formula	system	theory	remark	result
O on N's site with added H near the interface of Al2O3 on GaN(0001)	4.1 Å into the GaN from interface 1, the Ga face, (0001), of GaN against Al2O3	r2SCAN	one site in one model; a metastable level in HSE06; the passivant doesn't stay bonded at the defect; the same calculation in HSE06 missed its lab check	transition level above valence band of GaN (+1/0) 0.55 eV
N vacancy with added 2 H near the interface of pseudomorphic Al0.25Ga0.75N on GaN(0001)	1.6 Å deep in GaN, interface 1, Ga-face (0001) GaN/Al0.25Ga0.75N	r2SCAN	one site in one model; the passivant doesn't stay bonded at the defect; its depth differs with its charge; the same calculation in HSE06 missed its lab check	transition level above valence band of GaN (+3/+1) 0.42 eV
a Ga dangling bond (backed by three N) with added OH near the interface of SiO2 on the polar faces of GaN	0.7 Å into the GaN from interface 1, the Ga face, (0001), of GaN against SiO2	HISS	one site in one model; one charge is only metastable; a lower structure may be missing; the passivant also bonds to other atoms; its depth differs with its charge; the same calculation in HSE06 missed its lab check	transition level above valence band of GaN (+1/0) -0.34 eV
C on Ga's site with added H near the interface of Si3N4 on the polar faces of GaN	5.7 Å deep in GaN, interface 1, Ga-face (0001) GaN/Si3N4	HSE06	one site in one model; the passivant doesn't stay bonded at the defect; this method missed its lab check	transition level above valence band of GaN (+2/0) 2.27 eV
Ga vacancy (V_Ga) near the heterojunction of pseudomorphic Al0.5Ga0.5N with GaN(0001)	Al0.5Ga0.5N side of interface 2, which is the N-polar (000-1) face of GaN, 1.0 Å in, 4 N nearest neighbours	HSE06	one site in one model; a metastable level; the defect moves or rebonds away from this site; a broken-symmetry spin state; this method missed its lab check	transition level above valence band of GaN (+2/+1) 0.30 eV; transition level below conduction band of GaN (+2/+1) 2.91 eV; transition level above valence band of Al0.5Ga0.5N (+2/+1) 0.67 eV; transition level below conduction band of Al0.5Ga0.5N (+2/+1) 3.48 eV